Simulation summary

Q: What does rev-vdW-DF2 with HSE06 band edges give for Nb incorporated on the Ga sublattice in gallium aluminum phosphide GaAl3P4 in #215 (ordered alloy, chemical potentials referenced to the elemental phases) (remark: not checked against measurements)?
A: The ΔH_f (E_F = E_VBM + E_g/2) is 2.09 eV and the lowest-formation-energy charge state at midgap is 0.00 e.